First-principles data

Crystal & Space group & Case & Method & Remark & Result & experiment \\
\hline
Y₃Ir₂CuAl₃ & #189 & - & LDA & doubtful: it includes the strain energy of another functional's geometry & ΔEf -0.7 eV atom⁻¹ & - \\
two-layer pseudowollastonite (calcium metasilicate) & - & -1% (001) biaxial strain & LDA & - & calculated bandgap energy 4.8 eV & - \\
RbZnBiF₆ & #149 & - & PET-MAD-S 1.6 (machine-learned potential) & - & G_VRH 9.82 GPa; Young's modulus (Voigt–Reuss–Hill average) 26.53 GPa; elastic stiffness constant C11 56.90 GPa; elastic stiffness constant C12 40.70 GPa; elastic stiffness constant C13 19.01 GPa; elastic stiffness constant C33 27.90 GPa & - \\
Ti₃VSi₂ & #65 & - & MS1 & - & electronic density of states near the Fermi level (within about 0.2 eV) 0.706 states/eV per atom & - \\
PbSi₃CGe₃ & #25 & - & LDA & - & electronic density of states near the Fermi level (within about 0.2 eV) 0.022 states/eV per atom & - \\
La₂Ni₄AsPN₂ & #38 & - & r²SCAN & - & mean interatomic distance between phosphorus and its 6 nearest neighbouring atoms 2.309 Å & - \\
MoMnFeAl & #99 & - & HSE & - & electronic density of states near the Fermi level (within about 0.2 eV) 0.211 states/eV per atom; average electron speed at the Fermi level 4.048 10⁵ m/s & - \\
Mg₂CdZnO₄ & #121 & +1.6% (001) biaxial strain & HSE & - & calculated bandgap energy 3.0 eV & - \\
AlInGa₄P₂Sb₄ & #8 & - & r²SCAN & - & mean interatomic distance between indium and its 4 nearest neighbouring atoms 2.746 Å; mean interatomic distance between aluminum and its 4 nearest neighbouring atoms 2.628 Å & - \\
NbMoSeTe3 & P3m1 & -1.5% biaxial strain in the (0001) plane & r²SCAN+rVV10 & doubtful: two programs disagree under rVV10 & magnetization M 0.1 μ_B/atom & - \\
Na2Ti2O5 & C2/m & - & r²SCAN & without LO-TO splitting & highest-frequency Γ mode without LO–TO splitting 913 1/cm & - \\
BaCaSe₆ & #38 & - & HSE12s & - & electron effective mass m* 0.30 mₑ & - \\
IrRh₂Pt & #139 & - & GGA-PBEsol & - & lowest zone-center optical phonon frequency (negative if imaginary) 129.2 1/cm; phonon contribution to the basal-plane electrical resistivity at 300 K 6.008 uOhm cm; c-axis resistivity due to electron-phonon scattering at 300 K 8.980 uOhm cm; e-ph coupling constant 0.352; electron mean free path λ (300 K) 7.449 nm & - \\
Pb4P2IBr & P2/m & - & r²SCAN & - & mean Pb-site bond distance (CN = 6) 3.159 Å & - \\
C₂INO & #2 & at the lattice parameters of C₂BrNO & DD-RSH-CAM & - & calculated bandgap energy 5.0 eV & - \\
CdZn2STeSe & C2 & - & r²SCAN & - & electron effective mass m* 0.13 mₑ & - \\
Pb₃ZnSTe₃ & #160 & - & HSE & doubtful: the cell may not be fully relaxed & calculated bandgap energy 0.4 eV & - \\
tetragonal WO3 & P4/ncc & -1.5% uniaxial strain along [110] & DSH & - & calculated min. direct gap 3.101 eV & unstrained WO3 (P21/c): smallest direct gap = 3.5 eV (direct optical gap, photoelectrochemical) \\
YZnIn₂ & #123 & - & GGA-PBEsol & - & lowest zone-center optical phonon frequency (negative if imaginary) 87.73 1/cm & - \\
V₄CrFe & #123 & (001) in-plane biaxial strain of +2%, no out-of-plane cell relaxation & PET-OMAD-S (machine-learned potential) & - & lowest zone-center optical phonon frequency (negative if imaginary) 105.1 1/cm & - \\
MgNbIrNi & #216 & - & LDA & - & mean atomic volume 14 Å^3/atom & - \\
MgCaO₂ & #166 & -0.8% (0001) biaxial strain & rigid-ion Morse (force field) & - & mean atomic volume 11 Å^3/atom & - \\
HfVSe₂Te₂ & #10 & - & r²SCAN+D3(BJ) & - & mean atomic volume 25 Å^3/atom & - \\
TaZrMo4 & F-43m & - & r²SCAN & without LO-TO splitting & highest-frequency Γ mode without LO–TO splitting 347 1/cm & - \\